Computed values

Formula; Symmetry; Case; Theory; Remark; Result
rock-salt tantalum carbide; Fm3̄m, no. 225; relaxed using the r2SCAN functional; r2SCAN; -; mean Fermi velocity 10.2 ×10⁵ m/s
NbSi2; P6422; (10-12) surface, outer planes as cut: Si/NbSi/Nb/NbSi at depths of 0.0/0.4/0.8/1.3 Å; rev-vdW-DF2; not checked against measurements; "surface energy (at mid-range chemical potentials) 2.7 J/m²; surface energy (Si-poor limit) 2.6 J/m²; surface energy (Si-rich limit) 2.8 J/m²"
the gas-phase dissociative ionization e⁻ + Mo(NCMe)2 → Mo(NCMe) + MeCN⁺ + 2 e⁻; -; NCMe: acetonitrile; ωB97M-V//ωB97X-D3(BJ); not checked against measurements; thermochemical threshold energy at 0 K 12.33 eV
amorphous oxide of In and Ga in the atomic ratio 3:1; -; In atom (bonded to 5 O at 2.09 to 2.23 Å), undefected host, quenched structure no. 3; HSE06 on r2SCAN geometries; "such values missed their lab check, which had only other elements; a learned potential made the glass"; quadrupole coupling C_Q of ¹¹⁵In -126 MHz
amorphous porous organosilicate (SiCOH) with a 2:3 molar ratio of methyl groups to silicon (Si₂₇C₁₈O₄₅H₅₄ structural model); -; one H2 molecule; transition-state theory on r2SCAN on r2SCAN+rVV10 geometries; "not checked against measurements; the glass is a bond-switching model; may be far too high, as there is hardly a barrier; uncertain by an order of magnitude or more; a real film may be far more permeable; in some cells a lower path may be missing, or the gas only turns or shifts at the saddle, or the top is approximate, as no saddle converged, or one of the path's saddles is unconfirmed, so the barrier may be too low"; "log10 of the permeability in mol/(m s Pa) (dilute gas, 25 °C, median over 5 cells) -12.0; log10 of the permeability in mol/(m s Pa) (dilute gas, 200 °C, median over 5 cells) -11.7; log10 of the permeability in mol/(m s Pa) (dilute gas, 400 °C, median over 5 cells) -11.5"
antiparallel SnS₂/HfS₂ heterobilayer with AbC AcB stacking (SnS₂ on top); -; stacking notation starts at the bottom, capitals mark anions, common in-plane lattice imposed on the layers; rev-vdW-DF2; "not checked against measurements; sensitive to the choice of valence shells"; interlayer spacing between the facing atomic planes 2.966 Å
first transition structure in the reaction where HF cleaves the Si–N bond of Si(OH)₂F–NHSiH₃ (a molecular model of silicon nitride) in water; -; "3 further explicit waters, etchant at 1 mol/L, associative path; at this point: Si-F forms and 2 H transfers"; B3LYP-D4/C-PCM; -; "Si-N distance (bond to the leaving group) 1.721 Å; magnitude of the imaginary frequency 153 cm-1; Si-F distance (forming bond) 2.348 Å; angle between the forming bond and the bond to the leaving group 80 degrees"
HfF₄ in amorphous form; -; reaction Hf* + 4 F* + H2(g) → Hf vacancy + HfHF3(g) + HF(g) at a top Hf atom (originally bonded to 6 F), A = 1.39 nm² per surface cell; ωB97M-V//r2SCAN+rVV10; "r2SCAN+rVV10 missed its lab check on which materials etch; one site of one small amorphous model"; overall reaction energy per atom removed 5.05 eV
ruthenium monosilicide (RuSi); Pm3̄m, no. 221; randomly distributed Ru vacancies, 2.8 defects per 100 lattice sites, i.e. 6% of the Ru sublattice; r2SCAN on PBEsol geometries; -; "rough share of the projected density of states at the Fermi level (on Si) 19 %; rough share of the projected density of states at the Fermi level (on Ru) 81 %"
Ru(0001), with a quarter layer of O in hcp hollows (2×2); -; Si atom (bonded to N and 3 C) of intact adsorbed trimethyl(pyrrolidino)silane, coverage 0.99 per nm²; RPBE ΔSCF on r2SCAN+rVV10 geometries; "its lab check passed, but had no case like this; the hole is probably overscreened in this small cell"; core-level Si 2p3/2 binding energy (from the Fermi level, calibrated to one measured line) 100.55 eV
thermal ALD of NiSi2 on Si-terminated NiSi2(111) from NiCp2, then SiH4; -; doses: 10 Pa for 2 s then 100 Pa for 10 s, with 5 s purges; a mean-field microkinetic model on RPBE//rev-vdW-DF2 (worse than guessing on published processes); "this model missed its lab check; growth from the precursor alone may be false; the model has no sink for the precursor's carbon, so any that stays limits growth; no growth of NiSi2; that may be false, as this functional puts deposition too far uphill"; "net Ni growth per cycle (400 °C) 0.00 atoms/nm²; net Si growth per cycle (400 °C) 0.00 atoms/nm²"
gas-phase reaction Y(EtCp)3 + HF → Y(EtCp)2F + EtCpH; -; -; r2SCAN-D4//PBE0-D3(BJ); not checked against measurements; reaction enthalpy at 298 K -59.3 kJ/mol
amorphous HfO₂ film surface with an areal OH density of 6.7/nm²; -; "reaction Hf(NMe2)4 → HfC8H24N4(H)* (in which the surface's O-H bond parts, with what it took from the surface in brackets; Hf(NMe2)4 = tetrakis(dimethylamido)hafnium) at a full inhibitor layer of 1,2,4-triazole (bound by triazole + OH* → C2H2N3* + H2O; 4.2 per nm²), less one molecule per cell,, surface cell area 1.19 nm², p = 10 Pa"; transition-state theory on ωB97M-V//r2SCAN+rVV10; "not checked against measurements; one patch of a glass that a learned potential made; other bonds change too; the product can fall back, so it assumes a further step that takes 1 s; with estimated vibrations"; "log10 of the net rate per site in s⁻¹, ignoring competing reactions (150 °C) 1.5; log10 of the net rate per site in s⁻¹, ignoring competing reactions (250 °C) -2.7; log10 of the net rate per site in s⁻¹, ignoring competing reactions (350 °C) -5.6"
the gas-phase dissociation RhOF⁻ → RhO⁻ + F; -; -; ωB97M-V//ωB97X-D3(BJ); "not checked against measurements; unsure, as CCSD(T) disagrees"; dissociation energy at 0 K 5.61 eV
pair of neutral Cr and Sn atoms in vacuum; -; lowest-lying state found, classical elastic scattering, repulsive part of the interaction, vs. relative kinetic energy; scalar-relativistic Hartree-Fock; not checked against measurements; "momentum-transfer cross section (at 100 eV) 4.67 Å²; momentum-transfer cross section (at 300 eV) 2.81 Å²; momentum-transfer cross section (at 1000 eV) 1.45 Å²; momentum-transfer cross section (at 3000 eV) 0.760 Å²"
wurtzite Al₀.₇₅Sc₀.₂₅N with substitutional Be (4.17% of cations) and substitutional O (4.17% of anions); -; zero external stress, single Al₃₄Sc₁₂Be₂N₄₆O₂ SQS cell, lowest-lying free (unconstrained) switching path found, 48-f.u. cell; LDA; not checked against measurements; switching barrier 62.8 meV per formula unit